First-principles data

Within DFT (r2SCAN), Li substituting for Pt at the (111) coherent twin boundary in cubic platinum (Pt) [Fm-3m] (remark: this method missed its lab check) is found to have a change in fault energy per 1% of sites, estimated for a dilute random solid solution of -2.4 mJ/m².

Within DFT (r2SCAN), In substituting for Cu at the (111) coherent twin boundary in cubic copper (Cu) [Fm-3m] (remark: this method missed its lab check) is found to have a change in fault energy per 1% of sites, estimated for a dilute random solid solution of -2.3 mJ/m².

Manganese replacing ruthenium at the intrinsic stacking fault on the (111) plane in cubic elemental ruthenium (Ru) [Fm-3m] was studied in DFT (r2SCAN) (remark: this method missed its lab check), where its change in fault energy per 1% of sites, estimated for a dilute random solid solution equals 9.2 mJ/m².

Iridium replacing rhodium at the intrinsic stacking fault on the (111) plane in cubic elemental rhodium (Rh) [Fm-3m] was studied in DFT (r2SCAN) (remark: this method missed its lab check), where its change in fault energy per 1% of sites, estimated for a dilute random solid solution equals 0.7 mJ/m².

Within r2SCAN (VASP), tellurium replacing aluminum at the intrinsic stacking fault on the (111) plane in cubic aluminium (Al) [Fm-3m] (remark: this method missed its lab check) is found to have a change in fault energy per 1% of sites, estimated for a dilute random solid solution of -10.2 mJ/m².

Lithium replacing gold at the intrinsic stacking fault on the (111) plane in cubic gold (Au) [Fm-3m] was studied in r2SCAN (VASP) (remark: this method missed its lab check; no larger than its uncertainty), where its change in fault energy per 1% of sites, estimated for a dilute random solid solution equals 0.3 mJ/m².